Calculated properties

oxygen-doped c-BN (F-43m) (O on 6.25% of N sites, 5.3×10²¹ O atoms per cm³), periodic array of neutral dopants, at the undoped r2SCAN lattice, no spin-orbit coupling / HSE06 on r2SCAN geometries (remark: not checked against measurements) / spectral weight kept by the unfolded band (at the Fermi surface) 66 % / share of the band on O (at the Fermi surface) 9.5 % / share of the band on the replaced atom before doping (at the Fermi surface) 2.2 %
bulk BAs (F-43m) in which 1.56% of the boron sites are occupied by zinc (impurity density 5.7×10²⁰ cm⁻³), periodic array of neutral dopants, at the undoped r2SCAN lattice, no spin-orbit coupling / LAK on r2SCAN geometries (remark: not checked against measurements) / spectral weight kept by the unfolded band (at the Fermi surface) 70 % / share of the band on Zn (at the Fermi surface) 6.9 % / share of the band on the replaced atom before doping (at the Fermi surface) 0.7 %
monoclinic β polymorph of Ga₂O₃ (C2/m) with O-site I doping (site fraction 5.56%, dopant density 3.2×10²¹/cm³), periodic array of neutral dopants, site beside 3 Ga (1 of them tetrahedral), at the undoped r2SCAN lattice, no spin-orbit coupling / DFT (r2SCAN) (remark: not checked against measurements) / spectral weight kept by the unfolded band (at the Fermi surface) 64 % / share of the band on I (at the Fermi surface) 2.3 % / share of the band on the replaced atom before doping (at the Fermi surface) 3.3 %
bulk SiGe (F-43m) in which 3.12% of the germanium sites are occupied by vanadium (impurity density 7.3×10²⁰ cm⁻³), ordered alloy, periodic array of neutral dopants, at the undoped r2SCAN lattice, no spin-orbit coupling / LAK on r2SCAN geometries (remark: not checked against measurements) / spectral weight kept by the unfolded band (at the Fermi surface) 70 % / share of the band on V (at the Fermi surface) 20 % / share of the band on the replaced atom before doping (at the Fermi surface) 1.8 %